DFT results

beta-SeO2 was studied in r2SCAN and r2SCAN+rVV10, where its optical dielectric constant equals 3.98, its lattice contribution to the permittivity ε_latt equals 6.07, its optical index n equals 2.00, its birefringence equals 0.316, its normal-incidence reflectivity from ε∞ equals 0.111 and its optical polarizability equals 4.97 Å³ per formula unit. When SeO2 (P42/mbc) is measured, the refractive index is 1.76 (at 589 nm) and the size of the birefringence is 0.03 (at 589 nm).

Al2Ge2O7 (C2/m, monoclinic) was studied in r²SCAN (remark: has imaginary modes), where its optical dielectric constant equals 3.18, its optical index n equals 1.78, its birefringence equals 0.047, its normal-incidence reflectivity from ε∞ equals 0.079, its optical polarizability equals 11.8 Å³ per formula unit and its ωLO,max equals 1192 1/cm.

Within r2SCAN+rVV10, ordered Sn0.5Ge0.5Se (Pmc2_1, orthorhombic) (at T = 600 K) is found to have a phononic part of the thermal conductivity of 0.95 W/mK, a lattice thermal conductivity κ_pure of isotopically pure material of 0.96 W/mK, a κ_lat (grain size 100 nm) of 0.84 W/mK, a lattice thermal diffusivity of 0.59 mm²/s, a constant-volume volumetric heat capacity ρc_v of 1.62 MJ/(m³ K) and an anharmonic phonon line width in % of frequency (heat-capacity-weighted average) of 4.4.

D022 TaPd3 was studied in r²SCAN, where its vibrational free energy F_vib at T = 50 K equals 26 meV atom⁻¹, its vibrational free energy F_vib at T = 100 K equals 22 meV atom⁻¹, its vibrational free energy F_vib at T = 200 K equals 2 meV atom⁻¹, its vibrational free energy F_vib at T = 298 K equals -30 meV atom⁻¹, its vibrational free energy F_vib at T = 600 K equals -172 meV atom⁻¹ and its vibrational free energy F_vib at T = 1000 K equals -419 meV atom⁻¹.

Y2AgAuO4 (P-6m2, hexagonal) was studied in r²SCAN, where its rms vibrational amplitude of silver in the c direction at 298 K equals 0.082 Å, its rms displacement of Ag perpendicular to c at 298 K equals 0.160 Å, its rms vibrational amplitude of yttrium in the c direction at 298 K equals 0.122 Å, its rms displacement of Y perpendicular to c at 298 K equals 0.070 Å, its rms vibrational amplitude of gold in the c direction at 298 K equals 0.080 Å and its rms displacement of Au perpendicular to c at 298 K equals 0.114 Å.

Zn2InTaN4 (Pmn21) was studied in r²SCAN (remark: signs depend on the cell's orientation), where its r33^el equals -1.39 pm/V, its r51^el equals 0.97 pm/V, its r13^el equals 1.00 pm/V, its r23^el equals 0.92 pm/V and its r42^el equals 0.85 pm/V.

The Ga 2p3/2 core level of hexagonal InGaO3 (P63/mmc) was studied in HSE, where its EB referred to the valence-band maximum (VBM) equals 1111.93 eV.

Within r2SCAN+rVV10, RbSn4S8 (C2/m, monoclinic) is found to have a largest phonon frequency in the Brillouin zone of 349 1/cm, a mean vibrational frequency of 182 1/cm, a Debye characteristic temperature from the first moment of the phonon spectrum of 350 K, a largest phonon band gap of 0 1/cm, a ZPE of 33.9 meV atom⁻¹ and a gravimetric heat capacity at constant volume (298 K) of 0.368 J/g·K.

B-type AlP3O9 was studied in r²SCAN, where its E_f equals -2.6 eV per atom.

K3NpO4(OH)2·2H2O (P2_1/c, monoclinic) was studied in r²SCAN, where its strongest IR peak position equals 3012 1/cm, its absolute infrared intensity of the most intense band equals 4185 km/mol, its infrared intensity sum equals 15099 km/mol and its ωLO,max equals 3557 1/cm.

Al4TiO8 (C2/m, monoclinic) (at T = 600 K) was studied in r²SCAN, where its median free path of the heat carriers equals 9.9 nm, its v_median of heat-carrying phonons equals 4.9 km/s and its thermal-conductivity-weighted median phonon lifetime equals 2.3 ps.

Within r2SCAN+SOC, holes in Sm(OH)2Cl (Pnma, orthorhombic) is found to have a Seebeck coefficient at 600 K and a carrier concentration of 1e+18 cm⁻³ of 700 μV K⁻¹, a Seebeck coefficient at 600 K and a carrier concentration of 1e+19 cm⁻³ of 502 μV K⁻¹, a Seebeck coefficient at 600 K and a carrier concentration of 1e+20 cm⁻³ of 309 μV K⁻¹ and a Seebeck coefficient at 600 K and a carrier concentration of 1e+21 cm⁻³ of 142 μV K⁻¹.

Within HSE, Hg2Mn2SF6 (Fd-3m, cubic) is found to have an optical dielectric constant of 3.32, an optical index n of 1.82, a birefringence of 0.000, a normal-incidence reflectivity from ε∞ of 0.085 and an optical polarizability of 17.4 Å³ per formula unit.

Within r²SCAN, Mg6SeS5 (C2/m, monoclinic) is found to have a thermal-expansion term (dE_g/dT)_TE at 300 K of -0.13 meV/K, a zero-point lattice expansion (ZPLE) contribution to the band gap ZPR of -21 meV and a thermal expansion contribution to the band gap renormalization at 300 K (including zero-point expansion) of -45 meV.

NaB(OH)4 (P21/c) was studied in r2SCAN+rVV10, where its gravimetric heat capacity at constant volume (298 K) equals 1.19 J/g·K.

cubic perovskite RbMgF3 (Pm-3m, cubic) was studied in r²SCAN (remark: without LO-TO splitting), where its highest optical phonon frequency at Γ equals 405 1/cm.